Calculated properties

Crystal  System  Functional  Remark  Result
CH3C(CH)C(CH)CH3 adsorbed on Ru(10-11)  -  optB88-vdW//rev-vdW-DF2  the same calculation in rev-vdW-DF2 missed its lab check  formation energy with CH4(g) and H2(g) as reference states 3.61 eV
C(ads) on Mo(321)  -  RPBE//rev-vdW-DF2  the same calculation in rev-vdW-DF2 missed its lab check  formation energy with CH4(g) and H2(g) as reference states 1.34 eV
fluorine interstitial (F_i) in amorphous InGaZnO4  site of a twofold-coordinated fluoride anion at charge -1, F–Ga and F–In distances of 1.93 and 2.13 Å respectively, Fermi energy at the conduction band edge, with respect to ½F2  HSE06  a learned potential made the glass; not checked against measurements; one site in one model  formation energy in charge state -1 -3.45 eV